thermal ALD of Ru on Ru(0001) from RuH2(PF3)4, then (CH3)2NNH2, doses: 10 Pa for 2 s then 100 Pa for 10 s, with 5 s purges by a mean-field microkinetic model on r2SCAN+rVV10//rev-vdW-DF2 (worse than guessing on published processes) (remark: this model missed its lab check; unlimited, CVD-like growth from an endless supply of gas, with solid Ru2P favoured; the precursor alone deposits more if its residues can form a compound; not yet steady) → net number of Ru atoms deposited per unit area per cycle at 400 °C 0.31 atoms/nm²